Calculated properties

compound & symmetry & case & functional & remark & result \\
\hline
ferroelectric orthorhombic zirconium oxide & - & -1% biaxial strain in the (001) plane & r2SCAN+rVV10 & - & harmonic mean of the directional hole effective masses 2.071 m₀ \\
Zn$_4$SiGe$_3$N$_8$ & P1 & +2.4% uniaxial strain along [010], other dimensions held & r2SCAN+D3(BJ) & - & harmonic mean of the directional hole effective masses 1.271 m₀; strain-induced change in total energy 5.201 meV atom⁻¹; uniaxial stress σ (positive in tension) 5.969 GPa \\
BaCaTi2O6 & P4/mmm & on the lattice of BaSrTi2O6 & r2SCAN & doubtful & harmonic mean of the directional hole effective masses 1.241 m₀ \\
BaGa2ZrO6 & P4/mmm & - & PW91 & - & harmonic mean of the directional hole effective masses 1.106 m₀ \\
h-boron nitride & - & - & WC & doubtful & harmonic mean of the directional hole effective masses 0.934 m₀ \\
AuCa$_2$N & Fm-3m & at 5 GPa & WC & doubtful: the gap is so narrow that the bands may be inverted & harmonic mean of the directional hole effective masses 0.228 m₀ \\
Zn$_3$HgSe$_2$Te$_2$ & Pmm2 & +1.5% uniaxial strain along [100], other dimensions held & WC & doubtful: the gap is so narrow that the bands may be inverted & harmonic mean of the directional hole effective masses 0.088 m₀ \\
BST50 & Amm2 & - & mBJ & doubtful & harmonic mean of the directional hole effective masses 1.394 m₀ \\
PbF2 & P41212 & - & PBEsol & doubtful & harmonic mean of the directional hole effective masses 2.946 m₀ \\
Sn$_4$S$_7$Se & Pm & - & LDA & - & harmonic mean of the directional hole effective masses 0.631 m₀ \\
KGaF4 & I-4m2 & - & PBE & - & harmonic mean of the directional hole effective masses 4.296 m₀; modulus of rigidity (Hill average) 7.45 GPa; VRH Young's modulus 19.65 GPa; second-order elastic constant C$_{11}$ 36.10 GPa; second-order elastic constant C$_{12}$ 18.88 GPa \\
MoWS$_2$Se$_2$ & Pm & -1% biaxial strain in the (001) plane & GFN1-xTB (tight binding) & - & harmonic mean of the directional hole effective masses 1.056 m₀; strain-induced change in total energy 2.233 meV atom⁻¹; average in-plane stress (tensile positive) -1.991 GPa \\
MoW$_3$O$_{12}$ & P4mm & at 8 GPa & PBE & doubtful & harmonic mean of the directional hole effective masses 1.621 m₀ \\
TiHfSr$_2$O$_6$ & Pmm2 & - & PBE & doubtful & harmonic mean of the directional hole effective masses 1.433 m₀ \\
InZnScO$_4$ & R3m & - & r2SCAN+rVV10 & - & harmonic mean of the directional hole effective masses 1.901 m₀ \\
MoSeTe & P-3m1 & +2.4% biaxial strain in the (0001) plane, other dimensions held & rev-vdW-DF2 & - & harmonic mean of the directional hole effective masses 0.997 m₀; strain-induced change in total energy 13.83 meV atom⁻¹; average in-plane stress (tensile positive) 3.978 GPa \\
B3 titanium monocarbide & - & - & optB88-vdW & doubtful & harmonic mean of the directional hole effective masses 1.024 m₀ \\
AlSc$_4$N$_5$ & R-3m & - & r2SCAN & - & harmonic mean of the directional hole effective masses 0.402 m₀ \\
ScLaZnO$_4$ & I4mm & - & PBE & - & harmonic mean of the directional hole effective masses 0.697 m₀ \\
Ga$_4$Br$_7$ & R-3m & +1.5% biaxial strain in the (0001) plane, other dimensions held & PBEsol & - & harmonic mean of the directional hole effective masses 2.124 m₀; strain-induced change in total energy 1.325 meV atom⁻¹; average in-plane stress (tensile positive) 0.475 GPa \\
wurtzite magnesia & P6$_3$mc & - & PBE & - & harmonic mean of the directional hole effective masses 0.934 m₀ \\
molybdenum(IV) sulfide & - & 2D sheet, +1.2% biaxial strain in its plane & RPBE & - & harmonic mean of the directional hole effective masses 1.803 m₀; strain-induced change in total energy 4.195 meV atom⁻¹; mean in-plane 2D stress (positive = tensile) 1.825 N/m \\
barium hexafluorostannate & R-3 & - & PBE & doubtful & harmonic mean of the directional hole effective masses 8.359 m₀ \\
NbLaBa$_2$O$_6$ & C2/m & -3.6% biaxial strain in the (001) plane, other dimensions held & PW91 & doubtful & harmonic mean of the directional hole effective masses 2.410 m₀ \\